DFT results

amorphous In-Ga-Zn oxide (In:Ga:Zn = 2:1:1), O atom (bonded to 1 Ga and 2 Zn; 3.98 Å from the defect) at interstitial H (charge -1; as a hydroxyl; nearest metals In at 2.5 Å, In at 2.7 Å, Zn at 2.7 Å, In at 2.8 Å and Ga at 3.0 Å) | r²SCAN (remark: not checked against measurements; a learned potential made the glass; metals trap two of the electrons, and in HSE06 such forms are almost never as stable as charge +1; includes a lasting rearrangement of the glass; without the cell's charged background, about 0.2 eV higher per unit of positive charge; with the core hole its sign may differ) | initial-state O 1s binding energy relative to the average for oxygen in the defect-free film: 0.91 eV | defect-induced initial-state shift in the O 1s binding energy of the same atom: 0.73 eV
bare C54-TiSi2(001), Si atom (bonded to 2 H and 2 N, and to Si of the surface) of intact adsorbed SiH2(NEt2)2, coverage 0.64 per nm² | RPBE ΔSCF on r2SCAN+rVV10 geometries (remark: its lab check passed, but had no case like this; the thin slab distorts; the surface is metastable, as it has a lower form; partly dissociated, with a bond stretched by over 18%) | Si 2p3/2 core-electron binding energy (CEBE) from E_F on a scale anchored to one measured line: 100.09 eV | Si 2p3/2 CLS relative to the substrate component: 1.02 eV
wurtzite AlN with 8.33% Yb on the cation sublattice, fully relaxed, single Al44Yb4N48 SQS, single domain | HSE06 (remark: the same calculation in r2SCAN+rVV10 missed its lab check) | d33: 7.6 pm/V | d31: -3.1 pm/V | d15: -2.8 pm/V | effective piezoelectric coefficient d33,f of a clamped film along c: 5.35 pm/V
β-Si3N4 (P63/m), Bi on Si's site, in its lowest form at each charge | HSE06 (remark: not checked against measurements) | variation in defect formation energy with Fermi level at the top of the valence band, charge state -1, isotropic volume change of -1.5%: 252 meV | variation in defect formation energy with Fermi level at the top of the valence band, charge state -1, isotropic volume change of +1.5%: -262 meV | strain-induced shift in formation energy under -2% in-plane biaxial strain on (001), q = -1, E_F = E_VBM: 723 meV | strain-induced shift in formation energy under +2% in-plane biaxial strain on (001), q = -1, E_F = E_VBM: -814 meV | E_form(ε = -1%) − E_form(ε = 0), uniaxial σ ∥ [100], q = -1, E_F = E_V, lowest-energy orientation: -41 meV | E_form(ε = +1%) − E_form(ε = 0), uniaxial σ ∥ [100], q = -1, E_F = E_V, lowest-energy orientation: -274 meV
CH3C(O)NC adsorbed on Ru(10-15) | optB88-vdW//rev-vdW-DF2 (remark: the same calculation in rev-vdW-DF2 missed its lab check) | energy of formation from CH4(g), NH3(g), H2O(g) and H2(g): 2.50 eV
aqueous [Ti(C5H7O2)(OH)(H2O)3]²⁺, octahedral, singlet, ligand bound by 2 carbonyl O; ligand, in any protonation state: acetylacetonate | ωB97M-V/SMD//B3LYP-D4 with 12 explicit outer waters | total IAO charge of the explicit outer hydration shell: 0.64 e
single gas-phase pair of neutral Ti and Tc atoms, lowest electronic state found, head-on collision, vs. center-of-mass energy | scalar-relativistic PBE0 (remark: not checked against measurements) | apsis of the collision at 1000 eV: 0.583 Å | apsis of the collision at 3000 eV: 0.4016 Å
Si(111), with one F on each top Si atom, etch step (*Si)2SiF2 + H2O(g) → (*Si)SiF2(OH) + *SiH (H2O breaking the Si-Si back bond; once the site has reacted with 1 F2), 1.15 nm² cell | r2SCAN+rVV10 (remark: an adsorbed atom starts beneath the surface; other bonds change too) | length of the newly formed Si–O bond in the product: 1.62 Å | length of the newly formed Si–H bond in the product: 1.46 Å
zinc-blende Si0.5Ge0.5, Ge vacancy (V_Ge), an ordered alloy, charge -1, spin 1/2, about Cs symmetry, nucleus: Ge with 4 Si at 2.40 to 2.46 Å, 2.46 Å from the atom with the most spin | DD-PBE0 on HSE06 geometries (remark: a lower, rearranged state exists; the state is in doubt; the ground state is unsure; the isotropic part lacks core polarization) | isotropic hyperfine coupling A_iso of the ⁷³Ge nucleus: -18.0 MHz | ⁷³Ge axial hyperfine parameter b (defined by A∥ = a + 2b): -2.53 MHz
H diffusion into the Ir(111) surface, hydrogen coverage 1.7 nm⁻², from the most favorable site on the surface to the most favorable one at most 2.15 Å beneath it, neglecting quantum tunneling | r2SCAN+rVV10 + harmonic transition-state theory on rescaled rev-vdW-DF2 geometries and vibrations | decadic logarithm of the 200 °C rate coefficient in s⁻¹: -6.0 | decadic logarithm of the 300 °C rate coefficient in s⁻¹: -2.7 | decadic logarithm of the 400 °C rate coefficient in s⁻¹: -0.4
antipolar orthorhombic (Pbca) Hf0.5Zr0.5O2 doped with 6.25 cat.% Ce, in-plane cell vectors of the polar phase's (001) plane scaled by -3% biaxial strain, own orientation of lowest energy, one special quasi-random Hf15Zr15Ce2O64 cell | HSE06 on r2SCAN+rVV10 geometries (remark: not checked against measurements) | calculated energy gap (counting any defect levels): 4.24 eV
5-coordinated surface site of GaF3 (01-12), reaction Ga(acac)* + F* + Hacac(g) → Ga(acac)2* + HF(g) at a top Ga atom (originally bonded to 5 F), surface unit cell of 2.01 nm² | ωB97M-V//r2SCAN+rVV10 (remark: not checked against measurements; a state may be metastable) | ligand uptake energy (negative = exothermic): -0.06 eV
am-InGaZnO4, In atom (bonded to 5 O; 3.51 Å from the defect) at interstitial H (charge -1; as H on metal; nearest metals Ga at 1.6 Å, Zn at 1.7 Å, In at 2.9 Å, Zn at 3.0 Å and Zn at 3.5 Å) | HSE06 on r2SCAN geometries (remark: such values missed their lab check, which had only other elements; a learned potential made the glass; usually not the lowest form at this charge; includes a lasting rearrangement of the glass) | ¹¹⁵In NMR quadrupolar coupling parameter C_Q: 338 MHz
polar orthorhombic (Pca21) HfO2 with Sn on 6.25% of the cation sites, Hf30Sn2O64 SQS (one configuration), (111) film, in-plane strain -2% biaxial, single domain, long axis labelled 1, polarization axis labelled 3 with its sense taken from the fluorite parent | r2SCAN+rVV10 | electronic (clamped-ion) part of the piezoelectric coefficient e33: 0.61 C/m2 | internal-strain term of e33: -2.43 C/m2 | frozen-ion elastic constant C33: 475 GPa
the gas-phase dissociative ionization e⁻ + AlMe2Br → AlMeBr + CH3⁺ + 2 e⁻ | PBE0-D3(BJ)//ωB97X-D3(BJ) (remark: not checked against measurements) | reaction threshold energy from thermochemistry at 0 K: 13.36 eV
gas-phase dissociation Y(EtCp) → Y + EtCp | B2GP-PLYP-D3(BJ)//ωB97X-D3(BJ) (remark: not checked against measurements; a ground state's spin is unsure; an atom's spin-orbit lowering may be too small) | bond dissociation energy D_0: 4.18 eV
Ca-Sn co-doped wurtzite AlN with 4.17% Ca and 4.17% Sn on the cation sites, relaxed lattice parameters and positions (zero stress), one Al44Ca2Sn2N48 SQS, no configurational averaging | r2SCAN+rVV10 (remark: not checked against measurements) | lattice parameter a: 3.147 Å | unit-cell parameter c: 5.029 Å
oxygen vacancy (V_O) in amorphous indium gallium zinc oxide with In:Ga:Zn = 5:1:3, 168-atom supercell, sample 1 | HSE06 (remark: a learned potential made the glass; not checked against measurements; the RPA puts such levels lower in energy; corrected for the glass's own relaxation) | defect level +2/0 below E_C (positive = below the CBM), with each charge state at its minimum-energy site: -0.43 eV
SrAg2Si2 (I4/mmm) | HSE06 (remark: not checked against measurements) | ballistic conductance per unit area across the (001) plane: 0.535 ×10¹⁵ S/m² | ballistic conductance per unit area across the (100) plane: 0.450 ×10¹⁵ S/m² | ballistic conductance per unit area across the (110) plane: 0.450 ×10¹⁵ S/m² | ballistic conductance per unit area across the (101) plane: 0.466 ×10¹⁵ S/m² | ballistic conductance per unit area across the (111) plane: 0.455 ×10¹⁵ S/m² | direction-averaged specific Sharvin conductance: 0.483 ×10¹⁵ S/m²
HNEtMe adsorbed on bare monoclinic HfO2(-111), non-dissociative adsorption, θ = 0.76 nm⁻² | r2SCAN+rVV10 | net Bader charge of the adsorbate: 0.07 e | adsorption-induced vacuum level shift: -0.70 eV
MFM capacitor at V = 0 (film: Pca21 Hf0.5Zr0.5O2 (001), both electrodes: TiN (111) with Ti termination), 8 cation planes thick, ordered alloy, at +2% biaxial strain, rock-salt TiN strained to fit the film, abrupt single-domain model, polarization counted from cubic fluorite | r2SCAN+rVV10 (remark: not checked against measurements; a band edge is near the Fermi level in r2SCAN+rVV10, so carriers may spill into the film) | electric field in the film perpendicular to the interfaces (positive in the polarisation direction): -2.9 MV/cm
gas-phase dissociative electron attachment e⁻ + GeF4(NMe3) → GeF4⁻ + NMe3 | ωB97M-V//ωB97X-D3(BJ) (remark: not checked against measurements) | reaction threshold energy from thermochemistry at 0 K: -0.50 eV
amorphous ternary oxide containing indium and gallium in a mole ratio of 1 to 5, O atom (bonded to 1 In and 2 Ga; 3.27 Å from the defect) at an O vacancy holding one H (charge -1; as H on metal; the missing O was bonded to 3 Ga; nearest metals Ga at 1.6 Å, In at 1.8 Å, Ga at 2.1 Å, Ga at 3.1 Å and Ga at 3.4 Å) | r²SCAN (remark: not checked against measurements; a learned potential made the glass; metals trap two of the electrons, and in HSE06 such forms are almost never as stable as charge +1; without the cell's charged background, about 0.2 eV higher per unit of positive charge; with the core hole its sign may differ) | initial-state O 1s binding energy relative to the average for oxygen in the defect-free film: -0.22 eV | defect-induced initial-state shift in the O 1s binding energy of the same atom: -0.39 eV
gas-phase reaction SnMe4 + HF → SnMe3F + CH4 | transition-state theory on ωB97M(2)//PBE0-D3(BJ) (remark: not checked against measurements; the barrier from the reactants' complex may be much higher) | log10 of the pseudo-first-order rate coefficient (s⁻¹) at 200 °C under 100 Pa of the co-reactant: -6.8 | log10 of the pseudo-first-order rate coefficient (s⁻¹) at 300 °C under 100 Pa of the co-reactant: -5.0 | log10 of the pseudo-first-order rate coefficient (s⁻¹) at 400 °C under 100 Pa of the co-reactant: -3.7